Simulation summary

Crystal & Symmetry & System & Theory & Strain normal to the (11-20) plane [%] \\
\hline
hexagonal W$_2$Ir$_3$Co$_3$ & P$\bar{6}$m2, #187 & -1.5% biaxial strain in the (11-20) plane & PBEsol & 1.174 \\
trigonal In$_5$AlP$_4$As$_2$ & P3m1, #156 & +2% biaxial strain in the (11-20) plane & HSE06 & -1.234 \\
trigonal zinc monosulfide & P3m1, #156 & -0.8% biaxial strain in the (11-20) plane & r2SCAN & 0.646 \\
NiAs-type IrSn & P6$_3$/mmc, #194 & -1.5% biaxial strain in the (11-20) plane & r2SCAN & 1.833 \\